{"compound": "3C-gallium monophosphide", "system": "point defect Hf(Ga), charge -1, spin 1, about C3v symmetry, nucleus: Hf with 4 P at 2.48 to 2.49 Å, part of the defect and with the most spin", "method": "DFT-HSE06", "remark": "hardly checked against measurements for such a metal; the orbital term is left out, and may be large; the isotropic part lacks core polarization", "Hf-177 isotropic HFCC [MHz]": -11.6, "¹⁷⁷Hf dipolar HFC A_dip (A∥ = A_iso + 2A_dip) [MHz]": -0.73}